Simulation summary

1. Zr4S7Se, sheet: r2SCAN ionization energy 6.66 eV
2. cubic CsBH4 (space group F-43m, #216), (001) surface, 10.8 Å thick layer: HSE06 ionization energy 7.29 eV
3. hexagonal AcAt3 (space group P63/m, #176), (0001) surface, 7.4 Å thick layer: PBEsol ionization energy 5.48 eV
4. orthorhombic HgCd4S4Te (space group Imm2, #44), (100) surface, 4.2 Å thick layer: r2SCAN ionization energy 5.54 eV
5. trigonal GeGaSbSe (space group P3m1, #156), sheet, 2L: optB86b-vdW (remark: doubtful) ionization energy 5.14 eV
6. hexagonal ZnMgSSe (space group P63mc, #186), (10-10) surface, 6.9 Å thick layer: PBEsol ionization energy 6.05 eV
7. GaBP2 (space group P3m1), (11-20) surface, 3.5 Å film: LDA ionization energy 5.72 eV
8. monoclinic CdCu2GeSSe3 (space group Cm, #8), (010) surface, 8.0 Å thick layer: r²SCAN+D3(BJ) ionization energy 5.57 eV
9. tetragonal NiRb2Br4Cl2 (space group I4/mmm, #139), (101) surface, 5.8 Å thick layer: PBEsol ionization energy 5.88 eV
10. H3CdSI3 (space group P1), sheet, 2 layers: GAM (remark: doubtful) ionization energy 5.19 eV
11. rhombohedral Cd2Mg2S3Te (space group R3m, #160), (11-20) surface, 4.2 Å thick layer: r²SCAN+rVV10 ionization energy 6.22 eV
12. hexagonal Pb2KC2O6F (space group P63/mmc, #194), sheet, 2L: LDA ionization energy 5.57 eV
13. monoclinic beryllium cadmium mercury telluride BeCdHgTe3 (space group Cm, #8), (010) surface, 4.3 Å thick layer: r2SCAN ionization energy 5.53 eV
14. rhombohedral strontium lead selenide SrPbSe2 (space group R-3m, #166), (11-20) surface, 8.7 Å thick layer: PBEsol ionization energy 4.41 eV
15. monoclinic TiSc4O4Se4 (space group C2/m, #12), (110) surface, 10.1 Å thick layer: HSEsol ionization energy 6.10 eV
16. ScAgSe2 (space group P212121), (100) surface, 9.9 Å film: HISS+SOC ionization energy 6.09 eV
17. YInSe3 (space group P21/m), (100) surface, 13.9 Å film: HSE06 ionization energy 6.18 eV
18. orthorhombic beryllium zinc selenide BeZnSe2 (space group Pmn21, #31), (010) surface, 7.6 Å thick layer: r²SCAN+rVV10 ionization energy 5.93 eV
19. Ba5P4 (space group Cmce), (001) surface, 16.7 Å film: LDA ionization energy 2.38 eV
20. tetragonal HgCd2S2Te (space group I-4m2, #119), (100) surface, 8.6 Å thick layer: HSE06 ionization energy 5.78 eV
21. tetragonal CdK2GeO4 (space group I-4, #82), (100) surface, 8.8 Å thick layer: PBEsol ionization energy 5.61 eV
22. MgVO3 (space group Cmcm), (110) surface, 4.7 Å film: LDA ionization energy 4.77 eV
23. monoclinic scandium sulfide Sc2S3 (space group C2/c, #15), (010) surface, 21.7 Å thick layer: r²SCAN+D3(BJ) ionization energy 5.89 eV
24. monoclinic indium tantalum oxide InTaO3 (space group C2/m, #12), (010) surface, 8.3 Å thick layer: PBEsol ionization energy 4.63 eV